Simulation summary

NiRh3Ir (P-1) by DFT (r2SCAN) -> magnetisation 0.26 T, spin polarisation at Fermi level -8 %